DFT results

formula	symmetry	case	theory	result
CuCr2P2N5	Cmc21	-	HSE06 hybrid DFT	calculated VBM–CBM gap 1.80 eV
ThAsH	P-6m2	-	HSE06 hybrid DFT	calculated minimum vertical gap between the valence and conduction bands 0.85 eV
Sc5Pt2Au3PbSn2Bi2	Imm2	-	HSE06 hybrid DFT	volume per atom 22.8 Å³ per atom
Ti2Nb3Co4CuGe5	R3m	temperature: 300	Boltzmann equation in r2SCAN	orientationally averaged κ_lat at 300 K from r2SCAN 17.9 W/mK; smallest eigenvalue of the κL tensor at 300 K (r2SCAN-BTE) 13.91 W/mK; ratio of maximum to minimum directional lattice thermal conductivity at 300 K from the Boltzmann transport equation with the r2SCAN functional 1.43; mean fractional phonon linewidth at T = 300 K from r²SCAN Boltzmann transport calculations 0.37 %; fraction of the phonon thermal conductivity carried by interband tunneling at 300 K (r2SCAN BTE) 1.47 %
Na4CdTl3	P-4m2	-	r2SCAN meta-GGA	rms electron velocity at the Fermi level 7.02 10⁵ m/s; unscreened plasma frequency along a 3.64 eV; unscreened plasma frequency along b 3.64 eV; ωp (E ∥ c) 3.32 eV
CoGa4N5	P3m1	-	DFT (PBEsol)	net magnetization 0.00 Bohr magnetons per atom
LiMnCoSb	F-43m	-	r2SCAN meta-GGA	crystal density 7.34 g/cm3; cohesive energy 3.22 eV/atom; total DOS at the Fermi energy 0.261 per eV per atom
ZnGaAl2	P4/mmm	(212) surface	r2SCAN+rVV10	E_vac − EF 4.14 eV